[DFT-PBE] low-temperature Mn4Al11, +1.2% biaxial strain in the (100) plane: largest spin moment on one atom = 0.842 μB, energy relative to the unstrained cell = 3.331 meV/atom, mean in-plane stress, positive in tension = 3.132 GPa